Simulation summary

Crystal & Space group & System & Method & Remark & Result \\
\hline
Al–Cp bond cleavage in adsorbed Al(N(CH3)2)(Cp) that leaves both Al(N(CH3)2) and Cp bound to Al/Ni-terminated NiAl(110) & - & - & RPBE//rev-vdW-DF2 & this method puts whole depositions too far uphill & reaction energy relative to isolated adsorbed species, without coadsorbate interactions 0.55 eV \\
Mo(110) whose terrace holds 3.6 Cl atoms per nm² & - & etch step *MoCl + *Cl → MoCl2(g) (the Mo is an adatom, and takes Cl from the terrace), in-plane supercell area: 1.12 nm2 & transition-state theory on rev-vdW-DF2//r²SCAN+rVV10 & not checked against measurements; a lower path may exist; the products lie above the transition state & log10 of the first-order rate constant k (s⁻¹) for crossing the barrier at 25 °C -1.3; log10 of the first-order rate constant k (s⁻¹) for crossing the barrier at 250 °C 4.8; log10 of the first-order rate constant k (s⁻¹) for crossing the barrier at 600 °C 8.0 \\
β-ZrF4(100) with one added ZrF4 unit & - & ligand transfer F* + Hhfac → hfac* + HF, which hands hfac to the added Zr atom (originally bonded to 6 F), 1.54 nm² cell & ωB97M-V//r²SCAN+rVV10 & not checked against measurements; includes a rearrangement after desorption & desorption energy of the product molecule -0.37 eV \\
α-ThSi2-type lanthanum disilicide & I41/amd & (001)-oriented single crystal, current direction [100], completely diffuse boundary scattering at the surfaces & r²SCAN + a Boltzmann size-effect model & not checked against measurements; its bulk resistivity comes from a calculation that missed its lab check & square-wire resistivity at 295 K and 5 nm linewidth 45.2 μΩ cm; square-wire resistivity at 295 K and 10 nm linewidth 33.8 μΩ cm; square-wire resistivity at 295 K and 20 nm linewidth 27.8 μΩ cm \\